Calculated properties

* InAl2NP2 [I-4m2]: MS2 V/N 17.7 A^3/atom
* tetragonal ordered Hf0.5Ti0.5NiGe2 [#99], P = 10 GPa: PET-OMat-S (machine-learned potential) V/N 14.3 A^3/atom